| Formula | System | Method | Remark | Minimum internuclear distance at a collision energy of 1 eV [Å] | Minimum internuclear distance at a collision energy of 3 eV [Å] | Minimum internuclear distance at a collision energy of 10 eV [Å] | Minimum internuclear distance at a collision energy of 30 eV [Å] | Minimum internuclear distance at a collision energy of 100 eV [Å] | Minimum internuclear distance at a collision energy of 300 eV [Å] |
|---|---|---|---|---|---|---|---|---|---|
| an isolated pair of neutral Kr and Xe atoms | lowest electronic state found, head-on collision, by centre-of-mass energy | scalar-relativistic LDA | the same calculation in r2SCAN missed its lab check on noble gases' repulsion below 80 eV | 2.742 | 2.423 | 2.032 | 1.648 | 1.265 | 0.958 |
| single gas-phase pair of neutral Sr and Au atoms | lowest state found, impact parameter b = 0, vs. Ecm | scalar-relativistic r²SCAN | not checked against measurements | 2.007 | 1.907 | 1.712 | 1.476 | 1.201 | 0.961 |